Simulation summary

At the r2SCAN shifted to the HSE06 gap level, MgSe5Zn4 in P3m1 shows a calculated onset above band gap of 0.06 eV, an onset of direct absorption at 10 per μm of 3.94 eV, a direct absorption at 589 nm of 0.00 per μm and an efficiency of an ideal solar cell 0.5 μm thick by direct absorption of 10.8 %.